[HSE06] Ga2AgLiS4 [Pc, #7]: calculated minimum direct energy gap = 3.28 eV, calculated SOC-corrected band gap = 3.27 eV
[HSE06] Ta3AgO8 [Ibam, #72]: calculated minimum direct energy gap = 3.80 eV, calculated SOC-corrected band gap = 3.75 eV, density = 9.74 g/cm3, decomposition energy (negative if stable) = 21 meV atom⁻¹
[HSE06] LiSbO2 [C2/c, #15]: calculated minimum direct energy gap = 3.22 eV
[HSE06] Zr2SrBaO6 [P4/mmm, #123]: calculated minimum direct energy gap = 5.13 eV, density = 5.79 g/cm3, decomposition energy (negative if stable) = 23 meV atom⁻¹
[HSE06] La2SnO5 [Pnma]: calculated minimum direct energy gap = 4.70 eV, calculated SOC-corrected band gap = 4.61 eV, density = 6.08 g/cm3, decomposition energy (negative if stable) = 34 meV atom⁻¹
[HSE06] CdBiCsTe3 [Cmcm, #63]: calculated minimum direct energy gap = 1.50 eV, calculated SOC-corrected band gap = 0.71 eV
[HSE06] Al2S3 [R-3c, #167]: calculated minimum direct energy gap = 3.70 eV [experimental value: Al2S3 (P61): band gap 4.1 eV]
[r²SCAN+U+rVV10] MoO5P [P4/n, #85]: calculated minimum direct energy gap = 2.24 eV
[HSE06] Sc2Pt2O7 [Fd-3m, #227]: calculated minimum direct energy gap = 4.06 eV
[HSE06] WBaN3 [P21/c, #14]: calculated minimum direct energy gap = 2.46 eV, calculated SOC-corrected band gap = 2.27 eV, density = 7.19 g/cm3, decomposition energy (negative if stable) = 54 meV atom⁻¹
[HSE06] SnMnI4 [P2/c, #13]: calculated minimum direct energy gap = 2.94 eV
[HSE06] ScAsO4 [P2/c, #13]: calculated minimum direct energy gap = 5.19 eV, density = 4.97 g/cm3, decomposition energy (negative if stable) = 95 meV atom⁻¹